Calculated properties

crystal; system; method; remark; result
amorphous In-Ga-Zn oxide (In:Ga:Zn = 1:2:1); "O atom (bonded to 2 In and 1 Ga; 2.54 Å from the defect) at an O vacancy (charge +2; the missing O was bonded to 1 In and 2 Ga; nearest metals In at 2.4 Å, Ga at 2.4 Å, Zn at 2.7 Å, Zn at 2.8 Å and Zn at 3.0 Å)"; r2SCAN; "such values missed their lab check; a learned potential made the glass"; "¹⁷O C_Q 6.00 MHz; EFG tensor asymmetry 0.17"
a-In–Ga–Zn–O with cation ratio In:Ga:Zn = 1:4:1; "O atom (bonded to 2 In, 1 Ga and 1 Zn; 1.97 Å from the defect) at an O vacancy (charge +2; the missing O was bonded to 2 Ga and 1 Zn; nearest metals Zn at 2.0 Å, Ga at 2.4 Å, Ga at 3.0 Å, Zn at 3.5 Å and In at 3.6 Å)"; LAK on r2SCAN geometries; "such values missed their lab check; a learned potential made the glass"; ¹⁷O C_Q 3.77 MHz
amorphous GaZnO_x (Ga/Zn = 1/5); "O atom (bonded to 4 Zn; 3.09 Å from the defect) at an O vacancy holding one H (charge +1; as H on metal; the missing O was bonded to 1 Ga and 3 Zn; nearest metals Ga at 1.7 Å, Zn at 2.0 Å, Zn at 2.3 Å, Zn at 2.4 Å and Zn at 3.4 Å)"; HSE06 on r2SCAN geometries; "such values missed their lab check; a learned potential made the glass; the sign means little, as η is near 1"; ¹⁷O C_Q -1.33 MHz
a-In–Ga–Zn–O with cation ratio In:Ga:Zn = 3:2:1; "O atom (bonded to 2 In, 1 Ga and 1 Zn; to 2 In and 1 Ga without the defect; 2.51 Å from the defect) at interstitial H (charge -1; as H on metal; nearest metals In at 1.9 Å, In at 1.9 Å, Zn at 2.3 Å, In at 2.7 Å and Ga at 3.3 Å)"; HSE06 on r2SCAN geometries; "such values missed their lab check; a learned potential made the glass; usually not the lowest form at this charge"; ¹⁷O C_Q -1.72 MHz